Computed values

a-InGaZnO4, Ga atom (with a share of the trapped electrons; neighbours O at 1.86, 1.88 and 1.97 Å; nearest metal Zn at 2.32 Å; 2.62 Å from the defect) at an O vacancy holding one H (charge -1; as H on metal; the missing O was bonded to 1 Ga and 2 Zn; nearest metals Zn at 1.9 Å, Ga at 2.0 Å, Zn at 2.1 Å, Ga at 2.6 Å and Zn at 2.9 Å); r2SCAN ΔSCF (remark: not checked against measurements; a learned potential made the glass; metals trap two of the electrons, and in HSE06 such forms are almost never as stable as charge +1; includes a lasting rearrangement of the glass; without the cell's charged background, about 0.2 eV higher per unit of positive charge); Ga 2p core-level shift (CLS) from the mean Ga binding energy in the pristine film: -0.42 eV